BaMg3Mo6O16 in R-3m; r²SCAN; density: 5.03 g/cc; cohesive energy of the solid: 5.62 eV/atom